[r2SCAN+D3(BJ)-ATM] La2Zr2O5Te2 in I4/mmm, neutral O monovacancy (4-fold site), 33-atom supercell, elemental reference states: formation energy E_f = 6.71 eV
[r²SCAN] TaPt4Zn3 in P4/mmm: cell parameter a = 2.848 Å, c = 14.46 Å